First-principles data

Calculations on Li4MgO6Rh (C2, monoclinic) with r²SCAN yield a total magnetic moment per atom of 0.0 μB/atom.
Calculations on Ca3Sb3Y (R3c, rhombohedral) with r²SCAN+rVV10 yield a total magnetic moment per atom of 0.0 μB/atom.
Calculations on K4SnO4 (P-1) with GGA-PBE yield a total magnetic moment per atom of 0.0 μB/atom.
Calculations on Lu2Ge2O7 (P41212) with HSE06 yield a total magnetic moment per atom of 0.0 μB/atom.
Calculations on CoIr2Pd2 (P-3m1, trigonal) with r²SCAN yield a total magnetic moment per atom of 0.0 μB/atom.
Calculations on CoKNNa (Pmmm, orthorhombic) with r²SCAN yield a total magnetic moment per atom of 0.0 μB/atom.
Calculations on CaI4Li2 (I-4, tetragonal) with r²SCAN+rVV10 yield a total magnetic moment per atom of 0.0 μB/atom.
With r²SCAN, we obtain for Ag5VS4Br2 (Amm2) a total magnetic moment per atom of 0.0 μB/atom.
Calculations on PaPtSi (P63/mmc, hexagonal) with r²SCAN yield a total magnetic moment per atom of 0.0 μB/atom.
With GGA-PBE, we obtain for FeBe3 (P63/mmc) a total magnetic moment per atom of 0.0 μB/atom.
Calculations on Co11O16 (C2/m) with r²SCAN+U yield a total magnetic moment per atom of 0.6 μB/atom.
With r²SCAN, we obtain for In7Pd2Pr (I4/mmm, tetragonal) (remark: 4f moments left out) a total magnetic moment per atom of 0.0 μB/atom.